DFT results

Calculations on TaLaO$_{4}$ [Pbca] (biaxially strained by +2.4% in the (001) plane) with HSE06 hybrid DFT yield a theoretical smallest direct gap of 4.397 eV, a hole mass (harmonic mean over directions) of 0.945 m_e, an energy relative to the unstrained cell of 14.10 meV/atom and a mean in-plane stress, positive in tension of 6.308 GPa.